Computed values

When NaLi3Sr2S4 (P3m1) is calculated with r2SCAN+rVV10, the bulk modulus B is 45 GPa.